{"formula": "shorted Hf0.5Zr0.5O2-based FeCAP (Pca21 phase, (111) orientation) with Ir(111) electrodes", "case": "10 cation planes, ordered alloy film, fcc Ir strained in-plane to the film, monodomain with abrupt interfaces, P from cubic fluorite, interface where P starts (points away from the electrode)", "xc": "r2SCAN+rVV10", "remark": "not checked against measurements", "areal density of contacts between zirconium in the film and iridium in the electrode [per nm²]": 13.3, "shortest Zr(film)–Ir(electrode) distance [angstrom]": 3.06, "average contact length d_avg from zirconium in the film to iridium in the electrode [angstrom]": 3.39}